DFT results

orthorhombic intermetallic BaPt₂Ga₄ (Immm) | PBEsol+SOC | median phonon energy weighted by contribution to the resistivity at 77 K 9.9 meV